First-principles data

1. RbTlI2 [P4/mmm]: r²SCAN+rVV10 electron effective mass m* 0.26 m_0
2. NaAsF4 [P21/c, no. 14]: r²SCAN+rVV10 electron effective mass m* 3.30 m_0
3. MnCs4F6 [R-3c, no. 167]: r²SCAN+U electron effective mass m* 0.51 m_0
4. CuGdKO3 [C2/m, no. 12]: r²SCAN electron effective mass m* 2.90 m_0
5. CsIF6 [R-3, no. 148]: r²SCAN electron effective mass m* 3.60 m_0
6. Ga2MoO10Se2 [Pnma, no. 62]: r²SCAN electron effective mass m* 5.50 m_0
7. IrBr2Cl [C2/m, no. 12]: r²SCAN+rVV10 electron effective mass m* 1.60 m_0
8. CrP4O12 [C2/c, no. 15]: r²SCAN+U electron effective mass m* 15.00 m_0
9. Np3YK4O12 [Im-3m, no. 229]: r²SCAN electron effective mass m* 3.30 m_0
10. Sr3SeS2 [Immm]: r²SCAN+rVV10 electron effective mass m* 0.41 m_0
11. Bi2RaO6 [P-31m, no. 162]: r²SCAN electron effective mass m* 0.44 m_0
12. LaCrOS2 [Pnma]: r²SCAN electron effective mass m* 1.10 m_0